BaTeO4 [P21/c], Se substituting for O (site 3 of 4), 1 in 32; hybrid DFT (HSE06); lattice constant a: 5.959 Å; lattice constant b: 5.120 Å; lattice constant c: 15.08 Å; mean distance from the doped site to its 2 nearest neighbours: 2.535 Å; change in volume per atom: 2.444 %